According to WC, Ti$_3$MoGa$_2$ (space group Cmmm, No. 65) has a DOS near E$_F$ (about ±0.2 eV) of 0.429 states/eV per atom.
According to DFT-LDA, CoIn$_8$ (space group P$\bar{6}$2m, No. 189) (+1.5% biaxial strain in the (0001) plane) has a DOS near E$_F$ (about ±0.2 eV) of 0.464 states/eV per atom.
According to DFT (PBEsol), GdMnRuGe2 (space group I-4m2) (+3% biaxial strain in the (001) plane) has a DOS near E$_F$ (about ±0.2 eV) of 0.396 states/eV per atom, a DOS spin polarization near E$_F$ of -23.33 %, a largest on-site spin moment of 6.820 μ_B, a strain-induced change in total energy of 18.76 meV/atom and a half-trace of the in-plane stress tensor (compression negative) of 5.700 GPa.
At the WC level, potassium hexaboride (space group Pm$\bar{3}$m, No. 221) shows a DOS near E$_F$ (about ±0.2 eV) of 0.239 states/eV per atom.
At the r2SCAN meta-GGA level, La$_5$OsSe$_4$ (space group I4/m, No. 87) shows a DOS near E$_F$ (about ±0.2 eV) of 0.762 states/eV per atom.
At the MS1 level, SrMgHg$_2$In$_2$ (space group P$\bar{3}$m1, No. 164) shows a DOS near E$_F$ (about ±0.2 eV) of 0.400 states/eV per atom.
At the DFT (PBEsol) level, Sc$_2$Rh$_4$CdAl (space group P4/mmm, No. 123) shows a DOS near E$_F$ (about ±0.2 eV) of 0.332 states/eV per atom, a G$_{VRH}$ of 77.25 GPa, a Young's modulus E in the Hill approximation of 201.3 GPa, an elastic stiffness coefficient c$_{11}$ of 276.3 GPa, an elastic stiffness coefficient c$_{12}$ of 104.8 GPa and an elastic stiffness coefficient c$_{13}$ of 128.4 GPa.
At the AM05 level, AlGa (space group R-3m) shows a DOS near E$_F$ (about ±0.2 eV) of 0.395 states/eV per atom and a mean Fermi velocity ⟨v$_F$⟩ of 14.25 10⁵ m/s.